Ru [Fm-3m, no. 225] ((111)[11-2] shear at a constant hydrostatic pressure of 8 GPa, other stress components relaxed, stress and strain relative to the hydrostatic state) was studied in r2SCAN meta-GGA, where its bond length d of the most stretched Ru–Ru pair at a shear strain of 0% equals 2.656 Å, its bond length d of the most stretched Ru–Ru pair at a shear strain of 1.4% equals 2.672 Å, its bond length d of the most stretched Ru–Ru pair at a shear strain of 3.5% equals 2.697 Å and its bond length d of the most stretched Ru–Ru pair at a shear strain of 7% equals 2.741 Å.